Calculated properties

r²SCAN gives YAu3Ga2 (C2/m) (remark: metallic, and in good metals electrons carry most of the heat) a bulk modulus divided by modulus of rigidity of 3.34, a speed of sound (longitudinal) of 3.54 km s⁻¹, a v_t of 1.64 km s⁻¹, a mean sound speed of 1.85 km s⁻¹, a Debye temperature T_D of 206 K and a minimum lattice thermal conductivity κ_min of 0.53 W/(m·K). r²SCAN gives TlCu4S3 (P4/mmm) (remark: metallic, and in good metals electrons carry most of the heat) a bulk modulus divided by modulus of rigidity of 3.10, a speed of sound (longitudinal) of 3.48 km s⁻¹, a v_t of 1.65 km s⁻¹, a mean sound speed of 1.86 km s⁻¹, a Debye temperature T_D of 213 K and a minimum lattice thermal conductivity κ_min of 0.56 W/(m·K). r²SCAN gives Ba2Ge5N8 (Pmn21) a bulk modulus divided by modulus of rigidity of 1.93, a speed of sound (longitudinal) of 6.27 km s⁻¹, a v_t of 3.47 km s⁻¹, a mean sound speed of 3.87 km s⁻¹, a Debye temperature T_D of 473 K and a minimum lattice thermal conductivity κ_min of 1.2 W/(m·K). r²SCAN gives ordered Mg0.8Hg0.2S (R3m) a bulk modulus divided by modulus of rigidity of 3.08, a speed of sound (longitudinal) of 5.11 km s⁻¹, a v_t of 2.43 km s⁻¹, a mean sound speed of 2.74 km s⁻¹, a Debye temperature T_D of 285 K and a minimum lattice thermal conductivity κ_min of 0.68 W/(m·K). r²SCAN gives Pd5SnSb (P4/mmm) (remark: metallic, and in good metals electrons carry most of the heat) a bulk modulus divided by modulus of rigidity of 3.81, a speed of sound (longitudinal) of 4.38 km s⁻¹, a v_t of 1.93 km s⁻¹, a mean sound speed of 2.18 km s⁻¹, a Debye temperature T_D of 251 K and a minimum lattice thermal conductivity κ_min of 0.68 W/(m·K). r²SCAN gives La5Sn3I (P63/mcm) (remark: metallic, and in good metals electrons carry most of the heat) a bulk modulus divided by modulus of rigidity of 1.69, a speed of sound (longitudinal) of 3.76 km s⁻¹, a v_t of 2.16 km s⁻¹, a mean sound speed of 2.40 km s⁻¹, a Debye temperature T_D of 223 K and a minimum lattice thermal conductivity κ_min of 0.44 W/(m·K). r²SCAN gives Pd4Zn (R-3m) (remark: metallic, and in good metals electrons carry most of the heat) a bulk modulus divided by modulus of rigidity of 2.97, a speed of sound (longitudinal) of 4.72 km s⁻¹, a v_t of 2.27 km s⁻¹, a mean sound speed of 2.56 km s⁻¹, a Debye temperature T_D of 311 K and a minimum lattice thermal conductivity κ_min of 0.86 W/(m·K). r²SCAN gives NiGa4Al (I4/mcm) (remark: metallic, and in good metals electrons carry most of the heat) a bulk modulus divided by modulus of rigidity of 1.65, a speed of sound (longitudinal) of 5.21 km s⁻¹, a v_t of 3.02 km s⁻¹, a mean sound speed of 3.35 km s⁻¹, a Debye temperature T_D of 399 K and a minimum lattice thermal conductivity κ_min of 1.0 W/(m·K). r²SCAN predicts that RhAu2Zn (P4/mmm) (remark: metallic, and in good metals electrons carry most of the heat) has a bulk modulus divided by modulus of rigidity of 3.32, a speed of sound (longitudinal) of 4.02 km s⁻¹, a v_t of 1.86 km s⁻¹, a mean sound speed of 2.10 km s⁻¹, a Debye temperature T_D of 250 K and a minimum lattice thermal conductivity κ_min of 0.69 W/(m·K). r²SCAN predicts that YTi2Si4 (Immm) (remark: metallic, and in good metals electrons carry most of the heat) has a bulk modulus divided by modulus of rigidity of 1.68, a speed of sound (longitudinal) of 7.24 km s⁻¹, a v_t of 4.17 km s⁻¹, a mean sound speed of 4.63 km s⁻¹, a Debye temperature T_D of 541 K and a minimum lattice thermal conductivity κ_min of 1.3 W/(m·K). r²SCAN gives Ca2ZrPt7P3 (I-4m2) (remark: metallic, and in good metals electrons carry most of the heat) a bulk modulus divided by modulus of rigidity of 2.94, a speed of sound (longitudinal) of 4.43 km s⁻¹, a v_t of 2.14 km s⁻¹, a mean sound speed of 2.41 km s⁻¹, a Debye temperature T_D of 277 K and a minimum lattice thermal conductivity κ_min of 0.73 W/(m·K). r²SCAN predicts that PtBe12 (I4/mmm) (remark: metallic, and in good metals electrons carry most of the heat) has a bulk modulus divided by modulus of rigidity of 1.59, a speed of sound (longitudinal) of 7.42 km s⁻¹, a v_t of 4.34 km s⁻¹, a mean sound speed of 4.81 km s⁻¹, a Debye temperature T_D of 705 K and a minimum lattice thermal conductivity κ_min of 2.2 W/(m·K).